Relaxed structures from a DFT study of an N vacancy near the interface of Al2SiO5 on GaN(0001)

They can include metastable forms and reference structures, such as a clean host or a free molecule. Learned potentials proposed many of the starting structures, and made any amorphous part.

A periodic cell (Al30Ga75H4N74O76Si15, charge +2, net moment 1 μB), relaxed in HSE06:
274
Lattice="11.4785 0 0 -0.4415 11.47 0 0.5053 -0.5656 23.5528" pbc="T T T"
N 7.251 8.561 0.012
N 1.039 10.128 0.035
N 3.61 0.928 0.065
N 0.49 1.665 0.086
N 2.723 3.969 0.116
N 8.05 5.546 0.086
Ga 3.645 7.554 0.111
N 10.326 7.824 0.075
N 9.415 10.849 0.077
Ga 8.496 0.709 0.507
Ga 5.412 1.469 0.523
Ga 7.582 3.709 0.549
Ga 5.903 9.826 0.549
Ga 10.687 2.99 0.647
Ga 9.879 5.985 0.628
Ga 2.843 10.574 0.597
Ga 2.262 2.19 0.717
Ga 4.487 4.489 0.719
Ga 1.444 5.287 0.654
Ga 6.735 6.842 0.725
Ga 0.61 8.341 0.672
Ga 8.954 9.061 0.707
Ga -0.304 11.372 0.717
N 4.844 6.398 0.903
N 8.508 0.655 2.487
N 5.439 1.38 2.5
N 7.638 3.705 2.528
N 5.876 9.814 2.525
N 2.312 2.163 2.636
N 10.722 2.961 2.594
N 1.499 5.292 2.601
N 9.889 6.01 2.577
N 0.608 8.321 2.598
N 8.986 9.082 2.625
N 2.789 10.585 2.558
N -0.309 11.352 2.634
N 4.539 4.352 2.667
N 6.881 6.786 2.663
Ga 5.088 6.164 3.026
Ga 6.765 0.148 3.186
Ga 3.677 0.92 3.22
Ga 8.946 2.437 3.191
Ga 5.901 3.142 3.217
Ga 11.182 4.734 3.234
Ga 8.134 5.464 3.233
Ga 10.287 7.793 3.244
Ga 9.39 10.872 3.234
Ga 0.549 1.673 3.263
Ga 2.775 3.947 3.263
Ga 1.82 7.03 3.315
Ga 7.219 8.569 3.253
Ga 4.139 9.441 3.265
Ga 1.03 10.105 3.262
N 4.961 6.28 5.037
N 6.748 0.148 5.138
N 8.954 2.433 5.141
N 3.657 0.903 5.169
N 0.56 1.671 5.202
N 5.874 3.19 5.161
N 2.756 3.959 5.195
N 11.172 4.735 5.171
N 8.084 5.485 5.174
N 1.888 7.041 5.21
N 10.293 7.804 5.181
N 7.189 8.578 5.183
N 4.101 9.335 5.171
N 1.012 10.1 5.196
N 9.39 10.862 5.175
Ga 11.59 -0.107 5.844
Ga 8.51 0.663 5.809
Ga 5.421 1.42 5.806
Ga 2.329 2.176 5.837
Ga 10.711 2.949 5.808
Ga 7.633 3.7 5.8
Ga 4.54 4.49 5.753
Ga 1.45 5.233 5.835
Ga 9.846 6.013 5.804
Ga 6.728 6.772 5.751
Ga 3.682 7.531 5.79
Ga 8.954 9.077 5.822
Ga 5.876 9.846 5.827
Ga 0.564 8.331 5.855
Ga 2.765 10.605 5.853
N 5.401 1.429 7.744
N 7.621 3.705 7.741
N 4.519 4.492 7.711
N 9.844 6.017 7.736
N 6.711 6.773 7.706
N 3.66 7.535 7.727
N 11.577 -0.115 7.797
N 8.506 0.665 7.752
N 2.319 2.174 7.793
N 10.711 2.952 7.752
N 1.447 5.253 7.763
N 0.573 8.332 7.79
N 8.943 9.07 7.764
N 5.845 9.846 7.76
N 2.758 10.588 7.799
Ga 8.058 5.511 8.314
Ga 6.735 0.169 8.376
Ga 3.658 0.9 8.418
Ga 0.537 1.672 8.412
Ga 8.95 2.447 8.395
Ga 5.836 3.225 8.362
Ga 2.768 3.977 8.395
Ga 11.159 4.736 8.375
Ga 4.957 6.255 8.401
Ga 1.903 7.039 8.396
Ga 10.278 7.8 8.386
Ga 7.166 8.55 8.38
Ga 4.089 9.296 8.425
Ga 9.358 10.849 8.432
Ga 0.988 10.113 8.473
N 8.068 5.525 10.238
N 6.724 0.195 10.301
N 5.819 3.242 10.306
N 11.165 4.735 10.316
N 1.892 7.04 10.325
N 10.294 7.791 10.319
N 7.145 8.545 10.322
N 3.653 0.891 10.379
N 0.514 1.667 10.377
N 8.954 2.469 10.354
N 2.736 3.971 10.363
N 4.935 6.236 10.355
N 4.082 9.271 10.366
N 9.309 10.847 10.394
N 0.958 10.14 10.47
Ga 5.418 1.447 10.939
Ga 2.301 2.168 10.902
Ga 7.599 3.773 10.863
Ga 9.823 6.015 10.859
Ga 6.714 6.752 10.897
Ga 0.569 8.298 10.948
Ga 5.845 9.858 10.935
Ga 8.452 0.695 10.985
Ga 10.707 2.985 10.98
Ga 4.498 4.48 11.025
Ga 1.433 5.28 10.952
Ga 8.911 9.013 11.013
Ga 2.796 10.559 11.034
Ga 11.475 -0.088 11.051
Ga 3.637 7.504 11.104
H 9.047 8.801 12.522
O 7.573 3.807 12.713
O 9.775 5.654 12.702
O 6.817 6.371 12.682
O 5.937 10.283 12.667
O 5.478 1.811 12.8
O 2.269 1.941 12.774
O 1.16 5.463 12.838
O 0.862 8.155 12.784
O 3.141 10.332 12.812
O 11.037 0.352 12.905
O 8.339 1.042 12.863
O 11.135 3.142 12.879
O 4.124 4.119 12.876
O 3.522 7.077 12.881
Al 7.13 2.248 13.43
Al 0.599 1.733 13.493
Al 11.133 4.822 13.475
Al 8.181 5.419 13.514
Al 3.887 2.184 13.596
Al 2.075 6.715 13.75
Al 9.476 0.137 13.929
O 8.061 10.073 14.14
Si 0.423 8.821 14.195
Si 6.374 10.029 14.162
Al 6.294 6.99 14.279
O 1.114 10.287 14.348
Si 2.698 10.705 14.273
Si 4.176 4.749 14.388
O 3.745 0.722 14.646
O 8.062 6.992 14.643
O 10.385 8.812 14.571
O 5.896 8.588 14.673
O 5.465 5.554 14.826
O 8.755 4.455 14.873
O 2.862 5.52 15.039
Al 8.722 8.592 14.975
O 0.872 1.672 15.149
O 7.129 2.308 15.117
O 3.929 3.236 15.088
O 1.117 7.597 15.101
O 6.365 -0.341 15.226
O 11.197 5.256 15.243
O 9.778 0.697 15.516
O 3.277 10.111 15.715
Si 9.779 4.742 16.008
Al 4.987 0.016 16.141
Al 11.535 6.775 16.43
Al 0.969 0.764 16.545
Si 6.664 2.446 16.597
O 8.525 9.109 16.58
O 5.183 1.705 16.802
Al 3.43 2.517 16.75
O 10.12 3.386 16.844
O 1.761 3.498 16.93
Al 2.717 5.097 16.858
O 9.709 6.109 16.927
O 0.673 10.524 16.898
Al 9.409 1.191 17.083
O 2.663 0.926 17.167
O 6.612 3.921 17.199
Al 2.534 10.539 17.319
O 1.444 6.2 17.406
O 3.883 6.696 17.489
O 11.13 8.116 17.486
O 7.727 1.641 17.625
Al 11.692 3.229 17.672
O 3.935 3.99 17.691
O 6.762 6.908 17.673
O 11.332 1.394 17.894
O 4.193 10.792 17.898
Si 0.335 9.401 18.044
Si 8.248 9.615 18.045
O 9.489 -0.315 18.236
Al 8.502 6.738 18.2
O 1.983 9.049 18.23
Si 5.3 6.984 18.283
O 6.771 10.126 18.3
Al 2.433 7.332 18.393
Al 5.487 4.087 18.487
O 8.652 8.333 18.974
Al 5.266 9.976 19
O 11.375 4.158 19.107
O 4.819 8.268 19.197
Al 10.802 0.195 19.302
O 8.842 5.316 19.28
O 5.342 5.664 19.328
O 11.264 10.208 19.288
O 9.248 2.597 19.449
Al 7.561 2.023 19.479
O 6.096 2.966 19.675
Si 9.846 4.139 19.658
O 2.247 6.938 20.016
O 7.719 0.592 20.525
O 5.483 10.196 20.846
O 10.723 0.964 20.924
Al 5.551 6.055 21.014
O 6.36 7.563 21.247
O 1.726 -0.352 21.329
O 1.474 2.576 21.347
O 10.238 3.856 21.275
O 2.44 4.705 21.319
O 2.992 9.183 21.293
O 7.724 2.834 21.396
O 9.467 7.198 21.351
O 8.105 9.782 21.371
Al 9.396 2.193 21.498
O 4.604 2.357 21.485
O 0.467 6.045 21.482
Si 2.336 6.325 21.486
O 0.328 8.603 21.452
Al 4.658 8.631 21.458
Si 6.91 10.831 21.482
Al 0.534 4.191 21.607
Al 7.998 8.079 21.642
Si 6.104 3.053 21.66
O 4.065 6.773 21.652
Al 0.836 1.018 21.787
Al 3.122 3.165 21.824
Si 1.561 9.623 21.811
O 5.878 4.649 21.854
Si 10.952 7.297 21.884
H 4.083 0.409 22.599
H 8.562 5.003 22.62
H 9.911 10.221 22.612
N 7.216 -0.375 23.271
N 9.463 1.915 23.412
N 2.3 6.519 23.368
N 4.675 8.807 23.43
N 6.29 2.698 23.504
N 11.717 4.169 23.535

A periodic cell (Al30Ga75H4N74O76Si15, charge +1), relaxed in HSE06:
274
Lattice="11.4785 0 0 -0.4415 11.47 0 0.5053 -0.5656 23.5528" pbc="T T T"
N 3.58 0.912 0.043
N 7.227 8.589 0.047
N 0.992 10.128 0.043
N 0.456 1.658 0.068
N 2.679 3.957 0.09
N 8.056 5.549 0.096
Ga 3.606 7.509 0.104
N 10.282 7.838 0.071
N 9.373 10.862 0.082
Ga 8.453 0.719 0.503
Ga 5.378 1.484 0.503
Ga 10.673 3.001 0.645
Ga 7.559 3.725 0.555
Ga 4.487 4.494 0.595
Ga 1.401 5.281 0.636
Ga 9.861 5.996 0.619
Ga 6.681 6.822 0.639
Ga 5.838 9.816 0.557
Ga 2.811 10.543 0.596
Ga 2.232 2.18 0.694
Ga 0.578 8.333 0.669
Ga 8.927 9.074 0.725
Ga -0.34 11.373 0.72
N 8.463 0.677 2.483
N 5.391 1.444 2.483
N 7.59 3.737 2.52
N 5.823 9.851 2.528
N 2.293 2.179 2.616
N 10.691 2.985 2.591
N 4.495 4.522 2.562
N 1.452 5.319 2.584
N 9.817 6.038 2.572
N 6.682 6.813 2.591
N 0.606 8.315 2.595
N 8.953 9.086 2.639
N 2.768 10.577 2.559
N -0.344 11.367 2.635
Ga 6.705 0.177 3.174
Ga 3.647 0.909 3.203
Ga 8.908 2.464 3.177
Ga 5.829 3.231 3.172
Ga 2.745 3.987 3.205
Ga 11.146 4.775 3.22
Ga 8.032 5.52 3.189
Ga 4.911 6.308 3.208
Ga 1.967 7.076 3.25
Ga 10.289 7.805 3.238
Ga 7.158 8.588 3.215
Ga 4.073 9.3 3.214
Ga 1.005 10.11 3.247
Ga 9.349 10.89 3.229
Ga 0.524 1.695 3.252
N 6.719 0.175 5.129
N 8.924 2.461 5.129
N 5.831 3.228 5.123
N 8.047 5.523 5.139
N 4.943 6.289 5.149
N 3.632 0.922 5.155
N 0.538 1.691 5.192
N 2.743 3.982 5.155
N 11.148 4.758 5.158
N 1.885 7.061 5.186
N 10.277 7.825 5.177
N 7.161 8.59 5.159
N 4.074 9.34 5.159
N 0.991 10.117 5.186
N 9.366 10.886 5.169
Ga 11.573 -0.093 5.833
Ga 8.484 0.686 5.794
Ga 5.393 1.45 5.781
Ga 2.31 2.201 5.814
Ga 10.688 2.974 5.788
Ga 7.598 3.733 5.769
Ga 4.508 4.499 5.782
Ga 1.435 5.265 5.8
Ga 9.82 6.033 5.779
Ga 6.715 6.798 5.777
Ga 3.647 7.564 5.831
Ga 0.56 8.339 5.832
Ga 8.931 9.096 5.799
Ga 5.838 9.863 5.8
Ga 2.754 10.616 5.831
N 8.497 0.685 7.74
N 5.384 1.459 7.724
N 10.698 2.974 7.733
N 7.602 3.73 7.717
N 4.504 4.508 7.728
N 1.438 5.272 7.741
N 9.832 6.035 7.717
N 6.706 6.794 7.72
N 8.933 9.09 7.747
N 5.827 9.865 7.746
N 11.569 -0.099 7.793
N 2.307 2.2 7.777
N 3.648 7.561 7.76
N 0.571 8.354 7.779
N 2.751 10.612 7.787
Ga 6.718 0.194 8.347
Ga 8.054 5.529 8.309
Ga 3.644 0.921 8.411
Ga 0.524 1.695 8.393
Ga 8.938 2.471 8.373
Ga 5.825 3.244 8.364
Ga 2.753 4 8.394
Ga 11.153 4.756 8.357
Ga 4.949 6.275 8.408
Ga 1.889 7.053 8.397
Ga 10.277 7.82 8.364
Ga 7.158 8.577 8.364
Ga 4.072 9.328 8.439
Ga 9.35 10.865 8.424
Ga 0.991 10.136 8.475
N 8.076 5.543 10.232
N 6.713 0.224 10.268
N 8.952 2.489 10.331
N 5.818 3.263 10.309
N 11.168 4.752 10.304
N 1.896 7.05 10.324
N 10.311 7.809 10.299
N 7.145 8.565 10.3
N 3.644 0.916 10.375
N 0.507 1.692 10.354
N 2.741 4.002 10.36
N 4.942 6.255 10.361
N 4.07 9.298 10.389
N 9.311 10.856 10.399
N 0.981 10.17 10.484
Ga 5.408 1.465 10.938
Ga 2.291 2.201 10.885
Ga 7.602 3.791 10.855
Ga 9.833 6.036 10.851
Ga 6.723 6.773 10.888
Ga 0.584 8.322 10.944
Ga 5.848 9.881 10.897
Ga 11.488 -0.063 11.042
Ga 8.442 0.714 10.957
Ga 10.703 3.004 10.975
Ga 4.501 4.503 11.04
Ga 1.431 5.297 10.958
Ga 8.913 9.016 10.997
Ga 3.639 7.516 11.111
Ga 2.816 10.597 11.113
H 9.029 8.653 12.482
O 6.014 10.335 12.608
O 2.244 2.078 12.746
O 7.579 3.827 12.703
O 9.793 5.666 12.693
O 6.85 6.402 12.672
O 8.349 1.084 12.825
O 5.463 1.821 12.799
O 0.976 8.199 12.75
O 11.091 0.379 12.893
O 11.114 3.16 12.879
O 4.16 4.16 12.91
O 1.176 5.46 12.856
O 3.567 7.066 12.887
O 3.296 10.508 12.886
Al 7.12 2.261 13.415
Al 0.62 1.777 13.511
Al 11.136 4.833 13.488
Al 8.198 5.427 13.503
Al 3.873 2.245 13.594
Al 2.151 6.653 13.78
Al 9.512 0.189 13.873
O 8.157 10.094 14.002
Si 6.472 10.075 14.089
Si 0.568 8.827 14.181
Al 6.364 7.046 14.27
Si 4.283 4.772 14.436
Si 2.874 10.826 14.388
O 10.511 8.878 14.474
O 1.352 10.204 14.463
O 8.137 7.035 14.606
O 5.963 8.651 14.623
O 3.471 0.925 14.685
O 5.556 5.615 14.835
Al 8.848 8.631 14.832
O 8.765 4.49 14.885
O 7.144 2.405 15.089
O 4.119 3.257 15.124
O 2.942 5.491 15.091
O 1.172 7.542 15.068
O 6.504 -0.286 15.156
O 0.791 1.716 15.18
O 11.188 5.269 15.262
O 9.723 0.767 15.449
O 3.572 10.301 15.839
Si 9.768 4.779 16.038
Al 0.105 6.777 16.411
O 8.624 9.212 16.41
Al 5.633 -0.394 16.631
Al 1.108 0.905 16.603
Si 6.716 2.444 16.582
Al 3.727 2.356 16.697
O 5.364 1.504 16.839
O 10.089 3.413 16.901
Al 2.722 4.992 16.927
O 0.793 10.647 16.903
Al 9.507 1.331 17.005
O 1.683 3.524 16.988
O 9.702 6.137 16.964
O 6.595 3.887 17.237
O 2.737 1.016 17.32
O 1.47 6.191 17.394
O 11.192 8.186 17.369
Al 2.675 10.666 17.387
O 7.813 1.631 17.55
O 3.982 3.869 17.709
O 3.914 6.657 17.683
Al 11.664 3.272 17.762
O 6.71 6.797 17.791
Si 8.165 9.693 17.82
O 6.551 10.118 17.759
O 11.295 1.412 17.9
Si 0.415 9.457 17.956
O 9.387 -0.288 18.211
Al 8.443 6.751 18.229
O 2.043 9.077 18.173
O 4.238 10.804 18.203
Al 2.417 7.339 18.393
Si 5.307 6.911 18.54
Al 5.522 4.068 18.586
O 8.469 8.453 18.826
O 11.306 4.107 19.25
Al 5.474 10.096 19.212
O 11.258 10.2 19.207
Al 10.756 0.146 19.251
O 8.824 5.336 19.288
Al 7.527 1.737 19.397
O 4.965 8.311 19.35
O 9.138 2.569 19.519
O 6.172 2.811 19.646
O 5.329 5.577 19.56
Si 9.733 4.113 19.706
O 7.126 0.069 19.962
O 2.113 6.962 20.004
O 10.668 0.901 20.903
O 5.346 10.054 21.075
O 1.735 -0.371 21.318
O 1.398 2.556 21.321
O 10.088 3.846 21.336
O 2.315 4.704 21.284
O 9.4 7.28 21.32
O 6.343 7.466 21.345
O 7.629 1.95 21.363
O 4.591 2.604 21.429
Al 5.662 5.844 21.447
Al 4.603 8.448 21.38
O 2.918 9.045 21.35
O 8.024 9.826 21.359
Al 9.411 2.149 21.531
Si 6.219 2.917 21.525
O 6.685 4.458 21.504
O 0.359 6.056 21.474
Si 2.304 6.331 21.455
O 0.235 8.647 21.459
Si 6.761 10.8 21.485
Al 0.445 4.209 21.551
O 4.009 6.674 21.57
Al 7.926 8.111 21.701
Al 0.808 0.983 21.767
Al 3.03 3.19 21.798
Si 1.519 9.595 21.82
Si 10.882 7.323 21.874
H 4.035 0.345 22.578
H 8.524 4.997 22.631
H 9.879 10.221 22.617
N 7.173 -0.356 23.262
N 9.452 1.927 23.431
N 6.298 2.684 23.432
N 2.256 6.503 23.351
N 11.68 4.17 23.509
N 5.475 5.682 23.54
N 4.62 8.743 23.471

A periodic cell (Al30Ga75H4N74O76Si15, charge +1), relaxed in HSE06:
274
Lattice="11.4785 0 0 -0.4415 11.47 0 0.5053 -0.5656 23.5528" pbc="T T T"
N 11.217 4.739 -0.001
N 7.25 8.561 0.024
N 1.036 10.13 0.04
N 3.607 0.925 0.072
N 0.489 1.666 0.094
N 2.723 3.967 0.123
N 8.061 5.544 0.091
Ga 3.647 7.547 0.136
N 10.326 7.828 0.083
N 9.41 10.851 0.085
Ga 8.489 0.708 0.519
Ga 5.409 1.468 0.53
Ga 7.582 3.712 0.562
Ga 9.882 5.991 0.645
Ga 5.893 9.818 0.58
Ga 2.838 10.572 0.631
Ga 2.264 2.191 0.732
Ga 10.692 2.995 0.667
Ga 4.493 4.491 0.724
Ga 1.453 5.295 0.682
Ga 6.733 6.834 0.727
Ga 0.612 8.341 0.694
Ga 8.952 9.062 0.725
Ga -0.307 11.373 0.728
N 4.871 6.373 0.831
N 8.489 0.656 2.495
N 5.431 1.395 2.503
N 7.63 3.714 2.534
N 5.836 9.798 2.542
N 2.313 2.166 2.648
N 10.721 2.979 2.608
N 1.514 5.333 2.618
N 9.875 6.018 2.588
N 0.615 8.319 2.611
N 8.983 9.082 2.638
N 2.789 10.578 2.576
N -0.32 11.361 2.642
N 4.53 4.389 2.672
N 6.845 6.795 2.669
Ga 5.004 6.247 3.017
Ga 6.727 0.125 3.186
Ga 3.676 0.895 3.224
Ga 8.939 2.443 3.194
Ga 5.884 3.165 3.219
Ga 11.204 4.771 3.238
Ga 8.11 5.481 3.236
Ga 10.314 7.796 3.249
Ga 4.046 9.219 3.223
Ga 9.379 10.875 3.237
Ga 0.547 1.683 3.267
Ga 2.768 3.964 3.263
Ga 2.036 7.125 3.266
Ga 7.202 8.576 3.253
Ga 1.026 10.106 3.259
N 6.743 0.151 5.141
N 8.952 2.437 5.146
N 4.964 6.278 5.07
N 3.654 0.907 5.176
N 0.558 1.675 5.208
N 5.871 3.194 5.165
N 2.755 3.963 5.2
N 11.172 4.742 5.177
N 8.082 5.49 5.179
N 1.897 7.049 5.207
N 10.292 7.809 5.189
N 7.187 8.581 5.189
N 4.095 9.33 5.179
N 1.008 10.104 5.199
N 9.386 10.867 5.179
Ga 11.59 -0.107 5.84
Ga 8.502 0.665 5.804
Ga 5.418 1.422 5.801
Ga 2.329 2.182 5.831
Ga 10.711 2.958 5.802
Ga 7.629 3.706 5.796
Ga 4.539 4.5 5.753
Ga 1.455 5.259 5.816
Ga 9.845 6.018 5.799
Ga 6.72 6.774 5.752
Ga 3.68 7.535 5.806
Ga 0.578 8.323 5.838
Ga 8.951 9.079 5.817
Ga 5.854 9.844 5.81
Ga 2.775 10.596 5.838
N 5.401 1.431 7.745
N 7.62 3.709 7.742
N 4.519 4.491 7.72
N 9.844 6.019 7.737
N 6.713 6.776 7.716
N 3.661 7.536 7.749
N 11.575 -0.112 7.799
N 8.505 0.668 7.752
N 2.318 2.177 7.795
N 10.711 2.955 7.753
N 1.447 5.256 7.761
N 0.574 8.334 7.787
N 8.942 9.073 7.765
N 5.844 9.848 7.759
N 2.757 10.59 7.799
Ga 8.059 5.515 8.311
Ga 6.733 0.168 8.368
Ga 3.656 0.9 8.41
Ga 0.537 1.674 8.404
Ga 8.95 2.45 8.388
Ga 5.835 3.226 8.358
Ga 2.766 3.981 8.387
Ga 11.163 4.739 8.365
Ga 4.958 6.256 8.4
Ga 1.902 7.041 8.391
Ga 10.281 7.804 8.377
Ga 7.165 8.555 8.374
Ga 4.09 9.3 8.421
Ga 9.358 10.851 8.425
Ga 0.989 10.113 8.462
N 8.071 5.527 10.24
N 6.724 0.197 10.298
N 5.821 3.242 10.307
N 11.167 4.736 10.313
N 1.893 7.041 10.326
N 10.296 7.793 10.316
N 7.146 8.548 10.322
N 3.654 0.893 10.378
N 0.515 1.668 10.376
N 8.955 2.471 10.352
N 2.736 3.972 10.362
N 4.938 6.236 10.36
N 4.083 9.274 10.367
N 9.31 10.849 10.393
N 0.959 10.142 10.469
Ga 5.419 1.448 10.933
Ga 2.302 2.17 10.896
Ga 7.6 3.774 10.857
Ga 1.434 5.281 10.944
Ga 9.826 6.017 10.852
Ga 6.716 6.754 10.892
Ga 0.571 8.3 10.941
Ga 5.845 9.86 10.93
Ga 11.477 -0.088 11.044
Ga 8.453 0.698 10.977
Ga 10.709 2.987 10.972
Ga 4.499 4.48 11.019
Ga 8.912 9.014 11.007
Ga 2.797 10.561 11.029
Ga 3.639 7.505 11.1
H 9.052 8.794 12.516
O 7.576 3.809 12.71
O 9.78 5.657 12.699
O 6.823 6.374 12.681
O 5.929 10.287 12.665
O 5.479 1.811 12.799
O 2.271 1.944 12.774
O 1.165 5.462 12.835
O 0.868 8.155 12.781
O 3.141 10.338 12.81
O 11.039 0.353 12.903
O 8.338 1.046 12.859
O 11.136 3.142 12.879
O 4.127 4.119 12.875
O 3.526 7.082 12.882
Al 7.13 2.251 13.425
Al 0.601 1.733 13.49
Al 11.138 4.823 13.467
Al 8.185 5.421 13.507
Al 3.89 2.186 13.593
Al 2.078 6.715 13.745
Al 9.476 0.14 13.921
O 8.061 10.075 14.124
Si 0.428 8.82 14.19
Si 6.376 10.032 14.156
Al 6.299 6.991 14.277
Si 2.704 10.707 14.272
Si 4.179 4.75 14.386
O 1.121 10.284 14.351
O 3.746 0.725 14.647
O 8.068 6.997 14.64
O 10.389 8.819 14.558
O 5.9 8.59 14.669
O 5.466 5.558 14.823
O 8.751 4.461 14.872
O 2.864 5.519 15.036
Al 8.726 8.599 14.963
O 0.872 1.664 15.147
O 7.125 2.312 15.112
O 3.936 3.237 15.087
O 1.118 7.594 15.097
O 6.37 -0.34 15.223
O 11.2 5.252 15.237
O 9.772 0.697 15.51
O 3.285 10.112 15.714
Si 9.782 4.738 16.002
Al 4.997 0.013 16.147
Al 11.543 6.77 16.431
Al 0.979 0.761 16.546
Si 6.668 2.448 16.596
O 8.531 9.135 16.559
Al 3.438 2.515 16.749
O 5.188 1.702 16.799
O 10.124 3.374 16.825
O 1.767 3.497 16.92
Al 2.728 5.098 16.86
O 9.717 6.101 16.927
O 0.684 10.522 16.897
Al 9.412 1.195 17.079
O 2.671 0.925 17.168
O 6.608 3.923 17.192
Al 2.543 10.535 17.322
O 1.451 6.201 17.405
O 3.886 6.672 17.477
O 11.134 8.118 17.474
O 7.732 1.642 17.617
Al 11.696 3.226 17.657
O 3.938 3.981 17.697
O 6.771 6.896 17.662
O 11.339 1.392 17.89
O 4.2 10.79 17.901
Si 0.341 9.398 18.041
Si 8.253 9.615 18.032
O 9.491 -0.313 18.233
Al 8.507 6.726 18.202
O 1.988 9.043 18.226
Si 5.307 6.971 18.27
O 6.771 10.109 18.287
Al 2.449 7.328 18.399
Al 5.493 4.079 18.493
O 8.669 8.33 18.946
Al 5.271 9.963 19.003
O 11.371 4.161 19.08
O 4.81 8.258 19.158
Al 10.801 0.195 19.305
O 8.845 5.307 19.28
O 5.348 5.661 19.325
O 11.267 10.21 19.28
O 9.256 2.589 19.44
Al 7.568 2.007 19.488
O 6.101 2.946 19.662
Si 9.854 4.13 19.651
O 2.242 6.929 20.017
O 7.687 0.553 20.489
O 5.474 10.174 20.849
O 10.723 0.962 20.928
Al 5.554 6.057 21.017
O 6.358 7.568 21.244
O 1.723 -0.354 21.33
O 10.252 3.852 21.269
O 2.439 4.706 21.328
O 2.985 9.175 21.293
O 1.472 2.577 21.356
O 7.729 2.784 21.383
O 9.464 7.203 21.355
O 8.102 9.773 21.37
Al 9.415 2.199 21.518
O 4.604 2.369 21.481
O 0.463 6.046 21.489
Si 2.341 6.328 21.495
O 0.323 8.605 21.454
Al 4.648 8.63 21.494
Si 6.902 10.818 21.484
Al 0.542 4.198 21.639
O 4.065 6.773 21.646
Si 6.114 3.044 21.663
Al 7.991 8.075 21.673
Al 0.839 1.018 21.799
Al 3.121 3.167 21.837
O 5.934 4.643 21.811
Si 1.558 9.622 21.822
Si 10.949 7.299 21.895
H 4.073 0.394 22.607
H 8.57 5.009 22.626
H 9.904 10.22 22.62
N 7.212 -0.379 23.271
N 9.467 1.917 23.423
N 2.301 6.524 23.369
N 4.668 8.805 23.442
N 6.294 2.695 23.5
